At the DFT (r2SCAN) level, CaGe₄O₉ (space group C2, #5) (ε_biax = -1% in the (010) plane) shows an energy relative to the unstrained structure of 1.836 meV atom⁻¹ and a half-trace of the in-plane stress tensor (compression negative) of -2.432 GPa.
According to DFT (r2SCAN), intermetallic Lu₂Ir₃Ga (space group R3̄m, #166) has a calculated density of 15.99 g/cm3, an average nearest-neighbour interatomic distance of 2.664 Å, a cell parameter a of 5.492 Å, a c of 11.88 Å and a Lu-site bond length averaged over the 16 nearest neighbours of 3.132 Å.